ZnHg3S2Se2 in Fmm2 by DFT (PBEsol) → modulus of rigidity (Hill average) 17.70 GPa, VRH Young's modulus 48.29 GPa, Poisson's ratio (Hill) 0.364, aggregate compressional wave velocity V_P 3.374 km s⁻¹, transverse wave speed c_T in a polycrystalline solid 1.562 km s⁻¹, Debye temperature from elastic wave velocities 178.1 K
1T-VSe2 in P-3m1, at 0.5 GPa by DFT-LDA (remark: doubtful) → modulus of rigidity (Hill average) 38.85 GPa, VRH Young's modulus 95.06 GPa, elastic stiffness coefficient c11 177.1 GPa, elastic stiffness coefficient c12 38.98 GPa, elastic stiffness coefficient c13 30.33 GPa, elastic stiffness coefficient c33 52.09 GPa
Rb2LaInO4 in P2/m, on the lattice of Rb2LaYO4 by SevenNet-l3i5+D3(BJ) (machine-learned potential) → modulus of rigidity (Hill average) 32.95 GPa, VRH Young's modulus 84.17 GPa, Poisson's ratio (Hill) 0.277, aggregate compressional wave velocity V_P 4.396 km s⁻¹, transverse wave speed c_T in a polycrystalline solid 2.441 km s⁻¹, Debye temperature from elastic wave velocities 306.9 K
PbCd4Se5 in I4/mmm by PET-MAD-S 1.6 (machine-learned potential) → modulus of rigidity (Hill average) 29.42 GPa, VRH Young's modulus 75.52 GPa, elastic stiffness coefficient c11 91.56 GPa, elastic stiffness coefficient c12 44.49 GPa, elastic stiffness coefficient c13 34.77 GPa, elastic stiffness coefficient c33 113.0 GPa
In3Ga2BP6 in P3m1 by PET-OMAD-S (machine-learned potential) → modulus of rigidity (Hill average) 33.90 GPa, VRH Young's modulus 88.25 GPa, elastic stiffness coefficient c11 114.1 GPa, elastic stiffness coefficient c12 52.53 GPa, elastic stiffness coefficient c13 44.05 GPa, elastic stiffness coefficient c33 163.3 GPa
Ti2InTe4 in P2/m by MACE-MPA-0 (machine-learned potential) → modulus of rigidity (Hill average) 14.09 GPa, VRH Young's modulus 35.12 GPa, Poisson's ratio (Hill) 0.246, aggregate compressional wave velocity V_P 2.760 km s⁻¹, transverse wave speed c_T in a polycrystalline solid 1.601 km s⁻¹, Debye temperature from elastic wave velocities 168.2 K
Co5PtAl6 in Cmmm by PET-OMat-S (machine-learned potential) → modulus of rigidity (Hill average) 63.62 GPa, VRH Young's modulus 169.7 GPa, Poisson's ratio (Hill) 0.334, aggregate compressional wave velocity V_P 5.865 km s⁻¹, transverse wave speed c_T in a polycrystalline solid 2.930 km s⁻¹, Debye temperature from elastic wave velocities 425.5 K
KAlTe2 in P4_2/m by r2SCAN meta-GGA → modulus of rigidity (Hill average) 2.19 GPa, VRH Young's modulus 5.91 GPa, E − E(C2/c) 44.92 meV/atom, Poisson's ratio (Hill) 0.347, aggregate compressional wave velocity V_P 1.846 km s⁻¹
Sc3Y2Ga2N7 in R3m by MACE-MPA-0 (machine-learned potential) → modulus of rigidity (Hill average) 83.72 GPa, VRH Young's modulus 216.6 GPa, elastic stiffness coefficient c11 316.4 GPa, elastic stiffness coefficient c12 121.1 GPa, elastic stiffness coefficient c13 85.65 GPa, elastic stiffness coefficient c33 358.8 GPa
Ge3P4 in P-43m by DFT (PBEsol) → modulus of rigidity (Hill average) 43.42 GPa, VRH Young's modulus 105.0 GPa, elastic stiffness coefficient c11 104.5 GPa, elastic stiffness coefficient c12 37.96 GPa, elastic stiffness coefficient c44 51.90 GPa, Poisson's ratio (Hill) 0.209
Li2CaGeSe4 in I-42m by r2SCAN meta-GGA → modulus of rigidity (Hill average) 17.93 GPa, VRH Young's modulus 46.43 GPa, elastic stiffness coefficient c11 69.38 GPa, elastic stiffness coefficient c12 15.21 GPa, elastic stiffness coefficient c13 31.21 GPa
Y6ScGaN8 in P2/m by SevenNet-l3i5 (machine-learned potential) → modulus of rigidity (Hill average) 92.40 GPa, VRH Young's modulus 233.6 GPa, Poisson's ratio (Hill) 0.264, aggregate compressional wave velocity V_P 7.105 km s⁻¹, transverse wave speed c_T in a polycrystalline solid 4.021 km s⁻¹, Debye temperature from elastic wave velocities 555.0 K
La6O6SeS2 in P-31m, on the lattice of Yb6O6SeS2 by MACE-MPA-0 (machine-learned potential) (remark: doubtful: it relaxed to a cell whose proportions differ from the given one's by over 8%) → modulus of rigidity (Hill average) 49.28 GPa, VRH Young's modulus 132.9 GPa, elastic stiffness coefficient c11 225.8 GPa, elastic stiffness coefficient c12 151.5 GPa, elastic stiffness coefficient c13 91.28 GPa, elastic stiffness coefficient c33 207.6 GPa
Li4Co7O16 in P2_1 by r2SCAN meta-GGA → modulus of rigidity (Hill average) 57.46 GPa, VRH Young's modulus 148.7 GPa, maximum spin magnetic moment on a single atom 2.761 μB, Poisson's ratio (Hill) 0.294, aggregate compressional wave velocity V_P 6.614 km s⁻¹, transverse wave speed c_T in a polycrystalline solid 3.572 km s⁻¹
Co5Al in P4/mmm by PET-OMat-S (machine-learned potential) (remark: doubtful: the cell is unstable against strain in DFT) → modulus of rigidity (Hill average) 54.26 GPa, VRH Young's modulus 147.6 GPa, elastic stiffness coefficient c11 184.7 GPa, elastic stiffness coefficient c12 176.2 GPa, elastic stiffness coefficient c13 157.4 GPa, elastic stiffness coefficient c33 227.2 GPa
TaZnCd2In3 in C2/m by MACE-MPA-0 (machine-learned potential) → modulus of rigidity (Hill average) 39.38 GPa, VRH Young's modulus 101.0 GPa, Poisson's ratio (Hill) 0.283, aggregate compressional wave velocity V_P 3.864 km s⁻¹, transverse wave speed c_T in a polycrystalline solid 2.125 km s⁻¹, Debye temperature from elastic wave velocities 251.0 K
In2PAs in P3m1 by DFT-LDA → modulus of rigidity (Hill average) 30.59 GPa, VRH Young's modulus 79.43 GPa, elastic stiffness coefficient c11 110.6 GPa, elastic stiffness coefficient c12 49.25 GPa, elastic stiffness coefficient c13 35.96 GPa, elastic stiffness coefficient c33 127.8 GPa
LaAuS2 in Pc by MACE-MPA-0+D3(BJ) (machine-learned potential) → modulus of rigidity (Hill average) 9.61 GPa, VRH Young's modulus 25.47 GPa, Poisson's ratio (Hill) 0.325, aggregate compressional wave velocity V_P 2.436 km s⁻¹, transverse wave speed c_T in a polycrystalline solid 1.240 km s⁻¹, Debye temperature from elastic wave velocities 138.6 K
RuCo2Pt4Ni in P2/m by PET-OMat-S (machine-learned potential) → modulus of rigidity (Hill average) 104.3 GPa, VRH Young's modulus 265.8 GPa, Poisson's ratio (Hill) 0.274, aggregate compressional wave velocity V_P 4.583 km s⁻¹, transverse wave speed c_T in a polycrystalline solid 2.557 km s⁻¹, Debye temperature from elastic wave velocities 353.7 K
TiFeCoIn in F-43m by MACE-MPA-0 (machine-learned potential) → modulus of rigidity (Hill average) 63.76 GPa, VRH Young's modulus 165.4 GPa, elastic stiffness coefficient c11 189.4 GPa, elastic stiffness coefficient c12 108.6 GPa, elastic stiffness coefficient c44 86.62 GPa, Poisson's ratio (Hill) 0.297
InGa2Al3As6 in P3m1 by r2SCAN meta-GGA → modulus of rigidity (Hill average) 41.36 GPa, VRH Young's modulus 103.9 GPa, elastic stiffness coefficient c11 130.8 GPa, elastic stiffness coefficient c12 46.99 GPa, elastic stiffness coefficient c13 31.94 GPa
vanadium monoarsenide in I4_1md by DFT (PBEsol) → modulus of rigidity (Hill average) 96.37 GPa, VRH Young's modulus 242.2 GPa, elastic stiffness coefficient c11 270.2 GPa, elastic stiffness coefficient c12 153.7 GPa, elastic stiffness coefficient c13 108.6 GPa, elastic stiffness coefficient c33 226.8 GPa
ScIn3N4 in Pm-3m by r2SCAN meta-GGA → modulus of rigidity (Hill average) 114.2 GPa, VRH Young's modulus 285.8 GPa, elastic stiffness coefficient c11 306.0 GPa, elastic stiffness coefficient c12 134.0 GPa, elastic stiffness coefficient c44 138.1 GPa
Li2Bi2O2SSe in P4mm by rev-vdW-DF2 → modulus of rigidity (Hill average) 35.65 GPa, VRH Young's modulus 90.98 GPa, elastic stiffness coefficient c11 135.8 GPa, elastic stiffness coefficient c12 55.44 GPa, elastic stiffness coefficient c13 40.20 GPa
RaNiCl6 in R-3m by DFT (PBEsol) → modulus of rigidity (Hill average) 9.57 GPa, VRH Young's modulus 25.65 GPa, elastic stiffness coefficient c11 35.35 GPa, elastic stiffness coefficient c12 17.92 GPa, elastic stiffness coefficient c13 18.17 GPa, elastic stiffness coefficient c33 71.76 GPa
LiZnBN2 in I-4m2 by PET-OMAD-S (machine-learned potential) → modulus of rigidity (Hill average) 26.25 GPa, VRH Young's modulus 72.11 GPa, elastic stiffness coefficient c11 128.9 GPa, elastic stiffness coefficient c12 52.38 GPa, elastic stiffness coefficient c13 80.83 GPa, elastic stiffness coefficient c33 216.0 GPa
CsRbMgH4 in Cmcm by PET-OMat-S (machine-learned potential) → modulus of rigidity (Hill average) 15.21 GPa, VRH Young's modulus 35.17 GPa, Poisson's ratio (Hill) 0.156, aggregate compressional wave velocity V_P 3.492 km s⁻¹, transverse wave speed c_T in a polycrystalline solid 2.229 km s⁻¹, Debye temperature from elastic wave velocities 272.7 K
Ca8CoNi3 in Pm by PET-OMat-S (machine-learned potential) → modulus of rigidity (Hill average) 14.09 GPa, VRH Young's modulus 35.37 GPa, Poisson's ratio (Hill) 0.256, aggregate compressional wave velocity V_P 4.009 km s⁻¹, transverse wave speed c_T in a polycrystalline solid 2.297 km s⁻¹, Debye temperature from elastic wave velocities 247.8 K
lithium rhenate(VII) in I4_1cd by MACE-MPA-0+D3(BJ) (machine-learned potential) → modulus of rigidity (Hill average) 7.74 GPa, VRH Young's modulus 21.40 GPa, elastic stiffness coefficient c11 44.31 GPa, elastic stiffness coefficient c12 15.35 GPa, elastic stiffness coefficient c13 29.90 GPa, elastic stiffness coefficient c33 36.68 GPa
HfFe4Cu in F-43m by PET-OMat-S (machine-learned potential) → modulus of rigidity (Hill average) 81.13 GPa, VRH Young's modulus 202.1 GPa, elastic stiffness coefficient c11 226.1 GPa, elastic stiffness coefficient c12 85.52 GPa, elastic stiffness coefficient c44 89.30 GPa, Poisson's ratio (Hill) 0.245
Hf3NbN in Pm-3m by PET-OMat-S (machine-learned potential) → modulus of rigidity (Hill average) 83.80 GPa, VRH Young's modulus 214.2 GPa, elastic stiffness coefficient c11 250.3 GPa, elastic stiffness coefficient c12 116.2 GPa, elastic stiffness coefficient c44 97.25 GPa, Poisson's ratio (Hill) 0.278
CaCuAs in P4/nmm by PET-MAD-S 1.6 (machine-learned potential) → modulus of rigidity (Hill average) 38.30 GPa, VRH Young's modulus 95.14 GPa, E − E(P63/mmc) 93.08 meV/atom, Poisson's ratio (Hill) 0.242, aggregate compressional wave velocity V_P 4.701 km s⁻¹, transverse wave speed c_T in a polycrystalline solid 2.743 km s⁻¹